First-principles data

We ran ωB97X-D3(BJ) on the homogeneous gas reaction in which ScCl₃ and BH₃ swap ligands to yield ScHCl₂ and BH₂Cl and found that its ΔS_rxn at 298 K and 1 bar is 25.3 J/(mol K) and its ΔZPE_rxn is -3.4 kJ mol⁻¹.

When the gas-phase abstraction Ni(EtCp)2 + H → Ni(cyclo[C(CHCH3)CHCHCHCH])(EtCp) + H2 is calculated with ωB97X-D3(BJ), the ΔS_rxn at 298 K and 1 bar is 8.1 J/(mol K) and the ΔZPE_rxn is -4.6 kJ mol⁻¹.

When the gas-phase reaction Al(CH3)3 + cyclo[OSiH2OSiH2OSiH2OSiH2] → Al(OSiH2OSiH2OSiH2OSiH2CH3)(CH3)2 (second reactant: a molecular model of a siloxane ring of four Si; surface modeled: silica) is calculated with ωB97X-D3(BJ) (remark: the new group bends back onto the metal, which a surface may not allow), the ΔS_rxn at 298 K and 1 bar is -180.1 J/(mol K) and the ΔZPE_rxn is 9.6 kJ mol⁻¹.

We ran ωB97X-D3(BJ) on the homogeneous gas reaction in which MoI₄ oxidatively adds NH₃ to afford MoH(NH₂)I₄ and found that its ΔS_rxn at 298 K and 1 bar is -151.1 J/(mol K) and its ΔZPE_rxn is 1.0 kJ mol⁻¹.

When the gas-phase formation of Al(CH₃O)(CH₃)₂ and CH₄ from Al(CH₃)₃ and CH₃OH by protonolysis is calculated with ωB97X-D3(BJ), the ΔS_rxn at 298 K and 1 bar is -19.8 J/(mol K) and the ΔZPE_rxn is 1.9 kJ mol⁻¹.

We ran ωB97X-D3(BJ) on the gas-phase ligand exchange Mo(CH2CHCH2)Cp(CO)2 + Al(CH3)3 → Mo(CH2CHCH2)(CH3)(CO)2 + Al(CH3)2Cp and found that its ΔS_rxn at 298 K and 1 bar is 38.8 J/(mol K) and its ΔZPE_rxn is -6.8 kJ mol⁻¹.

We ran ωB97X-D3(BJ) on the gas-phase silylation Ni(CH2CHCH2)Cp + SiH4 → Ni(SiH3)Cp + CH3CHCH2 and found that its ΔS_rxn at 298 K and 1 bar is 79.5 J/(mol K) and its ΔZPE_rxn is 3.6 kJ mol⁻¹.

When the gas-phase reaction WCl5 + SiH(OSiH3)3 → WHCl4 + SiCl(OSiH3)3 (second reactant: a molecular model of a hydride; surface modeled: silica) is calculated with ωB97X-D3(BJ), the ΔS_rxn at 298 K and 1 bar is 40.1 J/(mol K) and the ΔZPE_rxn is -1.4 kJ mol⁻¹.

When the insertion channel of the gas-phase SiF₂ + TiF₄ reaction leading to Ti(SiF₃)F₃ is calculated with ωB97X-D3(BJ), the ΔS_rxn at 298 K and 1 bar is -150.0 J/(mol K) and the ΔZPE_rxn is 7.3 kJ mol⁻¹.

When the protonolysis reaction TaF₅ + (CH₃)₃CNH₂ → Ta((CH₃)₃CNH)F₄ + HF in the gas phase is calculated with ωB97X-D3(BJ), the ΔS_rxn at 298 K and 1 bar is -23.2 J/(mol K) and the ΔZPE_rxn is -8.4 kJ mol⁻¹.

We ran ωB97X-D3(BJ) on the gas-phase protolysis Al(CH3)2Cl + N2H4 → Al(NH2NH)(CH3)2 + HCl and found that its ΔS_rxn at 298 K and 1 bar is -24.4 J/(mol K) and its ΔZPE_rxn is -12.3 kJ mol⁻¹.

We ran ωB97X-D3(BJ) on the gas-phase reaction Ru(EtCp)2 + C6H5OH → Ru(OC6H5)(EtCp) + EtCpH (second reactant: a molecular model of a phenolic hydroxyl; surface modeled: an oxidised carbon mask, or a resist; EtCpH: 1-ethylcyclopentadiene) (remark: the new group bends back onto the metal, which a surface may not allow) and found that its ΔS_rxn at 298 K and 1 bar is 20.7 J/(mol K) and its ΔZPE_rxn is -7.0 kJ mol⁻¹.